When Ca2NiPt3As4 (space group P-4m2) is calculated with r2SCAN meta-GGA, the Im ε_inter at ħω = 0.5 eV is 72, the Im ε_inter at ħω = 0.75 eV is 38, the Im ε_inter at ħω = 1 eV is 32, the Im ε_inter at ħω = 1.25 eV is 30, the Im ε_inter at ħω = 1.5 eV is 20 and the Im ε_inter at ħω = 2 eV is 11.

When Ba2Zn3Ge (space group Fmmm) is calculated with r2SCAN meta-GGA, the orbital-resolved DOS at E_F for Ba 5d (eV⁻¹ per Ba atom) is 0.51, the orbital-resolved DOS at E_F for Zn 3d (eV⁻¹ per Zn atom) is 0.004, the orbital-resolved DOS at E_F for Ge 4s (eV⁻¹ per Ge atom) is 0.016 and the orbital-resolved DOS at E_F for Ge 4p (eV⁻¹ per Ge atom) is 0.25.

When K2MgZn2Se4 (space group C2/m) is calculated with r2SCAN+rVV10, the computed minimum direct energy gap is 2.55 eV.

We ran r2SCAN meta-GGA on Ba2IrTaO6 (space group Fm-3m) and found that its CBM effective mass is 0.48 m_0.

We ran r2SCAN meta-GGA on Sc4CoZn (space group F-43m) and found that its orbital-resolved DOS at E_F for Sc 3d (eV⁻¹ per Sc atom) is 0.88, its orbital-resolved DOS at E_F for Co 3d (eV⁻¹ per Co atom) is 0.33 and its orbital-resolved DOS at E_F for Zn 3d (eV⁻¹ per Zn atom) is 0.014.

When BaCuMg2Se4 (space group Cmcm) is calculated with r2SCAN meta-GGA, the EFG V_zz (Ba) is -2.03 ×10²¹ V/m², the barium electric field gradient (EFG) asymmetry parameter is 0.17, the modulus of the barium nuclear quadrupole coupling e²Qq/h is 11.6 MHz, the frequency of the uppermost Ba NQR line is 5.83 MHz, the EFG V_zz (Cu) is 2.71 ×10²¹ V/m² and the copper electric field gradient (EFG) asymmetry parameter is 0.92.

When Sr2AgGa3Al4 (space group P-4m2) is calculated with r2SCAN meta-GGA, the ⟨ε_2^inter⟩ (800–2500 nm) is 27.

We ran r2SCAN meta-GGA on La3Cu3Sb4 (space group I-43d) and found that its occupation n_5s per Sb atom is 1.6, its occupied Sb 5s band center relative to the valence band maximum is -9.21 eV, its occupation n_5p per Sb atom is 3.7 and its occupied Sb 5p band center relative to the valence band maximum is -2.39 eV.

When LiFe(HPO3)2 (space group I-42d) is calculated with r2SCAN+U, the mean atomic spin moment of iron including its induced spin density is 5 μB.

We ran r2SCAN meta-GGA on Ti5Co3 (space group P4/mmm) and found that its rigidity modulus is 80.0 GPa, its Young's modulus E is 202 GPa, its Poisson's ratio σ is 0.26, its theoretical density is 6.09 g/cc, its bulk modulus is 143 GPa and its A^U is 0.11.

When GePoO4 (space group I41/amd) is calculated with r2SCAN meta-GGA, the m_e* (DOS) is 2.5 m_0, the effective density of states in the conduction band at room temperature is 9.9e+19 cm^-3, the E_CB2 − E_CB1 is 0.72 eV, the hole effective mass is 0.77 m_0, the effective hole mass for density of states calculations is 3.1 m_0 and the valence band effective density of states N_v at room temperature is 1.3e+20 cm^-3.

When Cu2ZnTeO6 (space group C2/c) is calculated with r2SCAN+U, the Cu spin moment magnitude (with SOC) is 0.68 μB.

When LiMnAs (space group P4/nmm) is calculated with r2SCAN meta-GGA, the nearest-neighbour bond length d(Mn–As) is 2.56 Å and the nearest-neighbour bond length d(Li–As) is 2.65 Å.

When La8PdAs3Te4 (space group R-3m) is calculated with r2SCAN+rVV10, the Pd local moment is 0.04 μB.

We ran r2SCAN meta-GGA on BaAuAl2Sn (space group I4mm) and found that its occupation n_5p per Ba atom is 6.0, its barium 5p band centre (filled states only, Fermi level at zero) is -13.60 eV, its occupation n_5d per Au atom is 9.6, its gold 5d band centre (filled states only, Fermi level at zero) is -5.43 eV, its occupation n_3p per Al atom is 2.3 and its aluminum 3p band centre (filled states only, Fermi level at zero) is -3.32 eV.

We ran r2SCAN+rVV10 on NbSeS (space group P-6m2) and found that its orbital-resolved DOS at E_F for Nb 4d (eV⁻¹ per Nb atom) is 1.05, its orbital-resolved DOS at E_F for Se 4p (eV⁻¹ per Se atom) is 0.084 and its orbital-resolved DOS at E_F for S 3p (eV⁻¹ per S atom) is 0.18.

When mullite-type Bi2Fe2Al2O9 is calculated with r2SCAN+U, the rigidity modulus is 54.8 GPa, the Young's modulus E is 141 GPa, the Poisson's ratio σ is 0.28, the theoretical density is 6.34 g/cc, the bulk modulus is 107 GPa and the A^U is 0.41.

We ran r2SCAN+rVV10 on SrLa4As5 (space group Immm) (remark: metallic, and in good metals electrons carry most of the heat) and found that its K/μ is 2.09, its speed of sound (longitudinal) is 4.31 km/s, its transverse wave speed c_T is 2.33 km/s, its v_m is 2.60 km/s, its characteristic Debye temperature Θ is 250 K and its minimal lattice thermal conductivity (k_min) is 0.52 W/(m·K).

When fangite (Tl3AsS4) is calculated with r2SCAN+rVV10 shifted to the HSE06 gap, the refractive index n (λ → ∞) is 2.66, the high-frequency dielectric constant is 7.09, the real part of the complex refractive index at 589 nm is 2.93, the long-wavelength birefringence is 0.054, the birefringence Δn at 589 nm is 0.068 and the photon energy hν at the 1 per micron onset of direct absorption is 2.57 eV. Experimentally, it has a refractive index of 2.825 (at 633 nm).

When Y3Ir2Zn (space group P4/mmm) is calculated with r2SCAN meta-GGA, the position of the reflectivity dip is 440 nm and the reflectance at the dip is 36 %.

We ran r2SCAN meta-GGA on LuRu3O9 (space group P21/m) and found that its largest local spin moment inside an integration sphere is 1.18 μB and its energy of the lowest competing magnetic order relative to the lowest altermagnetic order is -6.8 meV per magnetic atom.

When Ca2ZnSbAs (space group P21/m) is calculated with r2SCAN+rVV10, the mean atoms-in-molecules (AIM) charge on Ca is 1.44 e, the mean atoms-in-molecules (AIM) charge on Zn is 0.14 e, the mean atoms-in-molecules (AIM) charge on Sb is -1.35 e and the mean atoms-in-molecules (AIM) charge on As is -1.67 e.

We ran r2SCAN meta-GGA on CaCuPu2O8 (space group Cmmm) and found that its nearest-neighbour bond length d(Pu–O) is 1.89 Å, its nearest-neighbour bond length d(Cu–O) is 2.00 Å and its nearest-neighbour bond length d(Ca–O) is 2.18 Å.

When La4SiTeSe2 (space group P2/m) is calculated with r2SCAN+rVV10, the occupation n_5d per La atom is 2.1, the lanthanum 5d band centre (filled states only, Fermi level at zero) is -2.83 eV, the occupation n_4f per La atom is 0.2, the lanthanum 4f band centre (filled states only, Fermi level at zero) is -2.10 eV, the occupation n_3p per Si atom is 3.0 and the silicon 3p band centre (filled states only, Fermi level at zero) is -1.43 eV.

We ran r2SCAN meta-GGA on Np4PuS10 (space group I4/m) and found that its nearest-neighbour bond length d(Np–S) is 2.80 Å and its nearest-neighbour bond length d(Pu–S) is 2.81 Å.

We ran r2SCAN+rVV10 on C8H18Br4Si2 (space group P-1) and found that its CBM effective mass is 0.98 m_0.

We ran r2SCAN+rVV10 on Ba4GeSb4 (space group P42/nmc) and found that its nearest-neighbour bond length d(Ge–Sb) is 2.71 Å and its nearest-neighbour bond length d(Ba–Ge) is 3.42 Å.

When FeIrGa (space group P-62m) is calculated with r2SCAN meta-GGA, the CIE 1976 lightness is 79, the a* coordinate in CIELAB color space is 1, the CIELAB b* is 0.00 and the chroma C* is 1.

We ran r2SCAN meta-GGA on DyCr2Si2 (space group I4/mmm) (remark: 4f moments left out) and found that its d(log moment)/d(log volume) is 1.09 and its bulk modulus is 102 GPa.

When Ca7CuPt2O12 (space group C2) is calculated with r2SCAN meta-GGA, the net magnetization is 0.05 μ_B/atom.

We ran r2SCAN meta-GGA on Sr2CaGa2Ge2 (space group Immm) and found that its average QTAIM atomic volume of Sr is 21.6 Å³, its average QTAIM atomic volume of Ca is 16.0 Å³, its average QTAIM atomic volume of Ga is 25.6 Å³ and its average QTAIM atomic volume of Ge is 37.4 Å³.

When Dy2CuB8O16 (space group P21/c) is calculated with r2SCAN shifted to the HSE06 gap (remark: 4f levels left out), the photon energy hν at the 1 per micron onset of direct absorption is 5.88 eV, the computed absorption edge offset above E_g is 1.30 eV, the photon energy hν at the 10 per micron onset of direct absorption is 6.35 eV, the linear absorption coefficient (direct transitions, 589 nm) is 0.00 per μm and the photovoltaic efficiency limit of a 0.5 μm film from direct optical transitions is 0.0 %.